First-principles data

## titanium silicide (TiSi) [Pnma, #62], Fe_{Ti}, rich limits set by the pure elements or spontaneous vacancies, ignoring other compounds
optB86b-vdW on r2SCAN geometries results
remark: not checked against measurements
solution energy of Fe under Ti-rich conditions, relative to bulk Fe: 2.19 eV
solution energy of Fe under Si-rich conditions, relative to bulk Fe: 0.64 eV

## monoclinic HfO2 [P21/c, #14], Al_{Hf}–Zr_{Hf} center, charge 0, spin 1/2, about C1 symmetry, nucleus: Zr with 7 O at 2.05 to 2.42 Å, part of the defect, 4.75 Å from the atom with the most spin
PBEsol on HSE06 geometries results
remark: a lower, rearranged state exists; the isotropic part is numerically unsure by about 3 MHz; the isotropic part lacks core polarization
⁹¹Zr isotropic hyperfine coupling constant: 1.40 MHz

## [Hf(C6H5O3)(OH)3(H2O)] species in an aqueous medium, distorted octahedral, singlet, ligand bound by 1 carbonyl O and 1 phenolic O; ligand, in any protonation state: maltolate
B3LYP-D4/C-PCM with no outer waters results
highest harmonic vibrational frequency: 3849 cm⁻¹

## Al(CH3)3* → Al(CH3)2* + CH3* on I-precovered, Al-terminated Al3Ti(110) (6.4 I/nm²), 1.4 nm² cell
optB88-vdW//rev-vdW-DF2 results
remark: the same calculation in rev-vdW-DF2 missed its lab check on clean surfaces' barriers; the layer has a lower arrangement that the search missed; the layer rearranges into a higher form than its reference, and a lower one may exist
energy barrier for the surface reaction from the adsorbed initial state: 1.03 eV
transition-state energy referenced to the vapour-phase reactant: 0.40 eV

## β-Si3N4(0001) termination carrying 6.0 OH + 6.0 NH per nm², C atom (in C10H31N5Ta, which has no bond to the surface; bonded to 3 H and N; one of 10 alike) of reacted Ta(NMe2)5 (turned into C10H31N5Ta (with H from the slab, with no bond to the surface)), coverage 0.67 per nm²
PBEsol ΔSCF on r2SCAN+rVV10 geometries results
remark: not checked against measurements; the surface is metastable, as it has a lower form; other products may be lower
carbon 1s core-level binding-energy shift relative to C bonded to 3 H and N in gaseous Ta[N(CH3)2]5: 1.17 eV

## magnesium oxide (MgO) [Fm-3m, #225], Re_{Mg}, net spin 1 μB at charge 0 and 0 μB at charge -1
r2SCAN meta-GGA results
remark: such energies were too low in their lab check
vertical absorption energy for exciting an electron from the defect at charge -1 to the conduction band: 2.07 eV
vertical emission energy for recombination of a valence band hole with the defect in charge state -1: 3.62 eV

## wurtzite GaN, Fe_{Ga}–P_{N} center, charge +1, spin 2, about C3v symmetry, nucleus: Fe with 3 N at 1.91 Å and 1 P at 2.22 Å, part of the defect and with the most spin
DD-PBE0 on HSE06 geometries results
remark: transition-metal guests' couplings missed their lab check; may be spin-contaminated; the orbital term is left out, and may be large
A_iso(⁵⁷Fe): -10.3 MHz
anisotropic ⁵⁷Fe hyperfine coupling constant b (A∥ = a + 2b): -3.17 MHz

## amorphous In-Ga-Zn-O (In:Ga:Zn = 1:4:1), O atom (bonded to 3 Ga; 3.48 Å from the defect) at an O vacancy holding two H (charge +2; as one H on metal and a hydroxyl; the missing O was bonded to 2 Ga and 1 Zn; nearest metals Ga at 1.9 Å, Ga at 2.2 Å, Zn at 2.6 Å, Ga at 3.0 Å and Ga at 3.6 Å)
HSE06 on r2SCAN geometries results
remark: such values missed their lab check; a learned potential made the glass
¹⁷O quadrupole coupling constant (C_Q): 5.56 MHz

## O-site C with added H close to the a-SiO2/a-InGaZnO4 interface, 1.2 Å into the amorphous SiO2 from interface 1
r2SCAN meta-GGA results
remark: one site in one model; a metastable level in HSE06; its depth differs with its charge; the same calculation in HSE06 missed its lab check
defect level (+1/0) above EV of a-InGaZnO4: 0.94 eV

## Mn_Ru at the Σ5 (210)[001] STGB of CsCl-type RuAl, one solute atom per 1.19 nm²
DFT (PBEsol) results
remark: not checked against measurements
lowest segregation energy, referenced to a substitutional site in bulk RuAl (negative values favour segregation): -0.65 eV

## α-cristobalite SiO2(101) with 4.9 single silanols per nm², band of the Si-O stretch of OH bonded to Si (one mode per cell) at the reacting site after the step O-H* + Hf(OEt)4 → O-Hf(OEt)3* + EtOH, 1.6 nm² cell
DFT (PBEsol) results
remark: the product may have lower forms
⟨d⟩ of the stretching bonds: 1.621 Å

## Rh [Fm-3m, #225], Ir randomly substituted for Rh, 25.0 per 100 lattice sites
r2SCAN on PBEsol geometries results
estimated relative weight of Rh states in the Fermi-level PDOS: 79 %
estimated relative weight of Ir states in the Fermi-level PDOS: 21 %

## amorphous In-Ga-Zn-O (In:Ga:Zn = 1:2:1), O atom (bonded to 2 In, 1 Ga and 1 Zn; 3.06 Å from the defect) at interstitial H (charge -1; as a hydroxyl; nearest metals Ga at 2.5 Å, In at 2.7 Å, In at 3.0 Å, Ga at 3.1 Å and Zn at 3.1 Å)
HSE06 on r2SCAN geometries results
remark: such values missed their lab check; a learned potential made the glass; it may ionize in a larger cell; metals trap two of the electrons, and in HSE06 such forms are almost never as stable as charge +1
¹⁷O quadrupole coupling constant (C_Q): -2.05 MHz

## the reaction TiCpCl3* → TiCpCl2* + Cl* on Si-terminated C54-TiSi2(111) precovered with 17.6 Ti per nm², 1.36 nm² cell
optB88-vdW//rev-vdW-DF2 results
remark: the same calculation in rev-vdW-DF2 missed its lab check on clean surfaces' barriers; the program warned about an electronic state; an adsorbed state may be short-lived; it may split as it lands
energy barrier for the surface reaction from the adsorbed initial state: 0.11 eV

## A-La2O3, C_{O}, net spin 1 μB at charge +5 and 0 μB at charge +4, in a metastable form at charge +4
HISS results
remark: one charge is never the lowest (negative U); an unsure charge correction; the host also self-traps holes; such values missed their lab check
spectral width of the emission at T = 0 K (h⁺ capture, initial q = +4): 0.65 eV

## step MoCl4* + SiCl3* → MoCl3* + SiCl4* on the Mo/Si-terminated (110) facet of tetragonal MoSi2
harmonic transition-state theory on rev-vdW-DF2 results
remark: this method missed its lab check on barriers
200 °C forward rate constant per site at unit coverages, log10(k/s⁻¹): 2.0
300 °C forward rate constant per site at unit coverages, log10(k/s⁻¹): 4.0
400 °C forward rate constant per site at unit coverages, log10(k/s⁻¹): 5.4
log10 of the reverse rate coefficient in s⁻¹ per surface site at 300 °C, for unit coverages of the reacting species: 10.6

## Mo/o-ZrO2/Mo stack in short circuit ((001)-oriented Pca2_1 film, (110)-oriented metal), 8 cation planes thick, bcc Mo strained to fit the film, abrupt single-domain model, polarization counted from cubic fluorite, with 1/2 O added for each outermost cation at its top interface, polarized away from the top interface
PBEsol with a finer k-mesh on r2SCAN+rVV10 geometries results
remark: the same calculation in HSE06 missed its lab check
Schottky barrier for electrons ΦBn (P away from the contact): 1.04 eV
electron SBH at the interface on the head side of the polarization vector: 1.26 eV
hole Schottky barrier height with polarization pointing away from the interface: 2.79 eV
hole barrier Φh at the interface with positive bound polarization charge: 2.58 eV

## indium gallium zinc oxide (InGaZnO4) [P2/m, #10], Al_{Ga}–Vac_{Ga} center, Ga and Zn ordered in rows, charge -3, C1 symmetry, local vibrational mode: the highest of 2 found about its light atoms, mainly a stretch of O-Al
PBEsol at r2SCAN's lattice results
remark: its lab check passed, but had no case like this
harmonic vibrational wavenumber: 791 cm⁻¹

## GeSe2 (amorphous), one H2 molecule, at one cell's bottleneck, in a ring of 11 Ge and 11 Se atoms, centred 2.54 Å from the nearest atom of the undisturbed glass, closest contact H to Se 2.60 Å
r2SCAN+rVV10 results
remark: a learned potential made the glass
hop distance over the barrier: 3.8 Å
largest net atomic displacement in the glass network on barrier crossing: 0.4 Å
ΔE‡ for that one hop from the shallower to the deeper site (coarser settings): 0.08 eV
barrier height of that single hop above the lower of its two minima, at coarser numerical settings: 0.31 eV

## amorphous gallium-zinc oxide (2:1 Ga:Zn), O atom (bonded to 3 Ga at 1.89 to 1.91 Å), defect-free, quenched sample 4
r2SCAN meta-GGA results
remark: such values missed their lab check; a learned potential made the glass
¹⁷O quadrupole coupling constant (C_Q): 4.88 MHz
electric-field-gradient (EFG) asymmetry η: 0.80

## surface step SiF* + H* → HF* + Si* over Co/Si-terminated CoSi2(110)
optB88-vdW//rev-vdW-DF2 results
remark: the same calculation in rev-vdW-DF2 missed its lab check
activation barrier with respect to the separately adsorbed reactants: 2.39 eV

## rhombohedral LaAlO3, Vac_{Al}, net spin 1 μB at charge -2 and 0 μB at charge -3
HSE06 hybrid DFT results
remark: one charge is never the lowest (negative U); the carrier changes its orbital on the way; from an extrapolated curve; such barriers missed their lab check, and real ones can be far lower
classical hole-capture energy barrier from the crossing of the configuration-coordinate curves, initial charge -3: 0.00 eV

## gas-phase ligand metathesis Ti(CH3CH(CH3)O)4 + SiH2Cl2 ⟶ Ti(CH3CH(CH3)O)3Cl + SiH2ClOCH(CH3)2
r2SCAN-D4//ωB97X-D3(BJ) results
remark: not checked against measurements
reaction enthalpy ΔHr (298 K): -46.7 kJ mol⁻¹

## K at an Ta site in a-Ru37Ta37N26, mean over sites
PBEsol on r2SCAN geometries results
remark: not checked against measurements; a learned potential made the glass; only 1 site gave a value; sites were chosen for an easy hop of the host's atom
activation barrier for a jump into an adjacent vacant Ta site: 0.29 eV
Q − Q_self for the vacancy hop, with Ta as the self-diffusing atom (barrier difference less binding): -1.13 eV